Formula	Symmetry	Case	Method	Remark	Defect formation energy [eV]
Ag₅Al	#123	neutral native aluminum interstitial (Alᵢ), 24-atom cell, Ag-rich	GGA-PBEsol	-	2.71
strontium metatantalate	#123	neutral tantalum vacancy (V_Ta), 36-atom cell, from the pure elements	HSE	doubtful: it includes the strain energy of another functional's geometry	15.84
SrCa2ZnN	P4/mmm	neutral Zn vacancy, 30-atom cell, from the pure elements	r²SCAN+SOC	-	0.45
AlB₂N₃	#6	neutral aluminum vacancy (V_Al) (site 1 of 2), 48-atom cell, from the pure elements	GGA-PBEsol	doubtful	7.01
YPt2Al	R-3m	neutral Al-on-Pt antisite, 32-atom cell, from the pure elements	optB86b-vdW	doubtful: it includes the strain energy of another functional's geometry	0.90
rubidium tellurate	#139	neutral fluorine interstitial defect (Fᵢ), 35-atom cell, from the pure elements	MS-B86bl	doubtful: it includes the strain energy of another functional's geometry	0.48
Pt3TeSSe4	P3	neutral Te-on-Se antisite (site 2 of 2), 27-atom cell, from the pure elements	r²SCAN+rVV10	-	0.09
Hf₄NbN₄	#87	neutral niobium-on-hafnium antisite defect (Nb_Hf), 36-atom cell, from the pure elements	r²SCAN	-	1.09